Computed values

1. freestanding Hf0.5Zr0.5O2 membrane with (001) faces and 8 cation layers, derived from the tetragonal P42/nmc polymorph, indexed on a 3.6 × 3.6 × 5.2 Å cell, Hf and Zr in alternate planes, with 2 × (O replaced by 2 F) on each face per 26 Å² cell: r²SCAN+rVV10 (remark: not checked against measurements; it may have no barrier to the lower form; only metastable) surface stress along the 5.06 Å cell edge (tensile positive) -1.76 N/m, surface stress τ transverse to the 5.06 Å unit-cell edge (τ > 0 tensile) -1.84 N/m, shear surface stress abs(f_12) (axis 1 along the 5.06 Å lattice vector) 0.05 N/m
2. amorphous oxide of In and Zn in the atomic ratio 1:5, Zn atom (with a share of the trapped electrons; neighbours O at 1.95, 1.96 and 2.01 Å; nearest metal In at 2.77 Å; 2.07 Å from the defect) at an O vacancy (charge 0; the missing O was bonded to 2 In and 2 Zn; nearest metals In at 1.7 Å, Zn at 1.9 Å, Zn at 2.1 Å, In at 2.9 Å and Zn at 3.2 Å): HSE06 on r²SCAN geometries (remark: such values missed their lab check; a learned potential made the glass; it may ionize in a larger cell) C_Q (e²qQ/h) of ⁶⁷Zn 12.4 MHz, EFG asymmetry parameter η 0.40
3. fluorinated α-phase Al2O3(0001) with 10.2 F per square nanometre, ligand transfer F* + B(CH3)3 → CH3* + BF(CH3)2, which hands CH3 to a top Al atom (originally bonded to 2 O and 2 F), 1.37 nm² cell: RPBE//r²SCAN+rVV10 (remark: r2SCAN+rVV10 missed its lab check on barriers; a more strongly bound state lies off this path; the starting site has a lower form) max_(i<j) (E_j − E_i) along the reaction path, including desorption 0.94 eV
4. InAl3As4 [P-43m], Co on In's site, an ordered alloy, in the growth that favours it most, with chemical potentials relative to the elements of -0.17 eV for Co and -0.44 eV for In: r²SCAN with HSE06 band edges (remark: not checked against measurements) energy of formation for net charge +1 with the electron chemical potential at the VBM 1.72 eV, energy of formation for net charge -1 with the electron chemical potential at the VBM 2.15 eV, energy of formation for net charge -2 with the electron chemical potential at the VBM 4.35 eV, formation energy with the Fermi level at midgap 1.07 eV
5. a 5-atom W cluster on bare rutile TiO2(110), lowest form found, unreacted with the surface: rev-vdW-DF2 (remark: the same calculation in r2SCAN+rVV10 missed its lab check; rests on an intact structure that is metastable against reacting with the surface; depends on the slab's thickness) binding energy per atom relative to isolated adatoms (positive = bound) 1.95 eV, detachment energy of one atom to an isolated adatom 3.40 eV, ΔE of fission into supported clusters of size 3 and 2 4.42 eV
6. HfO2(001) (monoclinic, hydroxylated, bridging OH at 7.6 nm⁻²), surface O atom (bonded to 2 Hf, and to Cl of the adsorbate; level with the adsorbate-free surface's top heavy atom) beside reacted ClF3 (split into ClF2 (on Hf and O) and F (on Hf)), coverage 0.95 per nm²: HSE06 ΔSCF on r²SCAN+rVV10 geometries (remark: its lab check passed, but had no case like this; other products may be lower; less sure, as electrons probably drifted into a level that the hole pulls down) O 1s binding energy (referenced to the vacuum level of the adsorbate-free surface, calibrated to one measured line) 539.03 eV, ΔBE(O 1s) vs. the substrate peak 3.72 eV
7. dimerized (100) surface of Si0.5Ge0.5 with (2×1) periodicity and one hydrogen atom adsorbed on each dimer atom, adsorbed product of the step Si-H* + Sn(NMe2)4 → Si-Sn(NMe2)3* + HNMe2, coverage 0.82 per nm²: r²SCAN on r²SCAN+rVV10 geometries (remark: one random arrangement of the alloy; the product may have lower forms) vacuum level with the adsorbate relative to that of the adsorbate-free surface -0.05 eV
8. solid Fe(C11H5F6N3)(hfac)2 (C11H5F6N3 has SMILES FC(F)(F)c1cc(C(F)(F)F)nc(-c2ccccn2)n1), molecular crystal, space group P21/c, 4 formula units per primitive cell: rev-vdW-DF2 Fe-O bond length (avg.) 2.044 Å, Fe-N bond length (avg.) 2.193 Å, closest approach of fluorine and hydrogen atoms in different molecules 2.19 Å, closest approach of oxygen and hydrogen atoms in different molecules 2.40 Å, minimum intermolecular C–C distance 3.33 Å, closest approach of iron and fluorine atoms in different molecules 4.32 Å